DFT results

compound  space group  functional  result
hexagonal Pt6PrB2  P6/mmm  r²SCAN+rVV10, from the Fermi surface  average Drude plasma frequency 5.50 eV
BaSbAsO6  P312  DFT-r2SCAN  cell volume per atom 14.7 Å³ per atom
cubic PbAuCaLi  F-43m  DFT-r2SCAN  cell volume per atom 21.6 Å³ per atom
orthorhombic rhodium ditelluride  Pnnm  PBEsol, quasi-harmonic to first order  mean linear thermal expansivity at 300 K calculated with the PBEsol functional 7.0 ppm/°C; average αL (PBEsol, 300–1000 K) 7.3 ppm/°C; Grüneisen γ (PBEsol, 300 K) 1.29